Computed values

We ran PBEsol0 on ZnTe (zinc telluride) (space group #156) and found that its calculated bandgap is 2.79 eV. Experimentally, ZnTe (F-43m) has a band gap of 2.26 eV (bulk).
When Ti2CoAl3 (space group R-3m) (at 8 GPa) is calculated with HSE06, the calculated bandgap is 0.00 eV.
We ran TASK on Hg4CdS5 (space group I-4m2) and found that its calculated bandgap is 0.69 eV.
When ordered Cs3Au2Br0.5Cl0.5 (space group #139) is calculated with HSE06, the calculated bandgap is 2.02 eV.
We ran BEEF-vdW on Au1 Bi1 Na2 (space group #63) and found that its calculated bandgap is 0.42 eV.
When Nb5 Si1 (space group #65) (at the lattice parameters of Nb5Ga) is calculated with HSE06, the calculated bandgap is 0.00 eV.
We ran WC on Ag7 Au1 Sb2 Sn2 (space group #42) and found that its calculated bandgap is 0.00 eV.
When β-Ge3N4 (space group P63/m) (-3% biaxial strain in the (10-10) plane, other dimensions held) is calculated with M05-2X, the calculated bandgap is 7.64 eV.
When Sc2 Se1 Si1 (space group #166) is calculated with HSE12, the calculated bandgap is 0.00 eV.
We ran WC on Au3 Sr1 (space group #166) (at the lattice parameters of SrZn3) and found that its calculated bandgap is 0.00 eV.
We ran HISS on In1 Y1 Zr1 (space group #107) and found that its calculated bandgap is 0.00 eV.
When Ga1 Ru3 Sc2 (space group #65) is calculated with HSE12s, the calculated bandgap is 0.00 eV.
When Lu1 Na1 Po2 (space group #166) is calculated with DD-r2SCANH, the calculated bandgap is 2.02 eV.
We ran HISS on Ca1 Ir4 Y1 (space group #216) (ε_biax = +2% in the (001) plane) (remark: doubtful: the cell isn't fully relaxed) and found that its calculated bandgap is 0.00 eV.
When Ba1 P2 S8 Ti1 (space group #147) is calculated with MGGAC, the calculated bandgap is 1.11 eV.
We ran BLYP+U on anti-ThCr2Si2-type Gd2BiO2 and found that its calculated bandgap is 0.00 eV.
When Be2 Cd3 S1 Te4 (space group #44) (pressurized to 2 GPa) is calculated with HSEsol, the calculated bandgap is 1.78 eV.
When BeZn2S3 (space group R3m) is calculated with mBJ, the calculated bandgap is 4.29 eV.
We ran HISS+SOC on Ca2Cu3Sb (space group R-3m) and found that its calculated bandgap is 0.00 eV.
When ordered In0.5Ga0.5As0.5P0.5 (space group #115) is calculated with HSE06, the calculated bandgap is 1.17 eV.
When zinc blende gallium antimonide (ε_biax = +2.4% in the (111) plane) is calculated with HSE06, the calculated bandgap is 0.35 eV. Experimentally, unstrained GaSb (sphalerite, F-43m) has a band gap of 0.72 eV.
We ran LDA on Al2 Ga1 Ir2 Pd1 Ti3 (space group #38) and found that its calculated bandgap is 0.00 eV.
We ran r2SCAN on As1 I1 Sr2 (space group #166) and found that its calculated bandgap is 1.84 eV.
We ran mBEEF on ordered In0.25Ga0.25Al0.5Sb0.25As0.75 (space group #8) and found that its calculated bandgap is 0.52 eV.
We ran DD-RSH-CAM on ordered LiAl0.5In0.5Se0.5S1.5 (space group #1) and found that its calculated bandgap is 4.48 eV.
We ran AM05 on BAl4As4Sb (space group Imm2) and found that its calculated bandgap is 0.45 eV.
When Al1 As1 In3 N2 P1 (space group #1) is calculated with HSE06, the calculated bandgap is 0.92 eV.
We ran r2SCAN on BeCd2Te3 (space group P3m1) (-1.2% biaxial strain in the (0001) plane) and found that its calculated bandgap is 1.49 eV.
We ran HSE06 on ordered Ca0.5Sr2.5As2 (space group #164) and found that its calculated bandgap is 1.36 eV.
We ran HSE06+D3 on Al2SeS (space group P3m1) (on the lattice of Ga2SeS) and found that its calculated bandgap is 2.03 eV.
When Tl2GeS (space group I-42d) is calculated with HISS, the calculated bandgap is 0.00 eV.
We ran r2SCAN on ordered MgSe0.5Te0.5 (space group #166) (+1% strain along the [1-100] axis, no transverse cell relaxation) and found that its calculated bandgap is 1.00 eV.